Formula & Symmetry & Method & Density of states within about 0.2 eV of the Fermi energy [states/eV per atom] \\
\hline
TaZrS4 & P2/m & GGA-PBE & 0.362 \\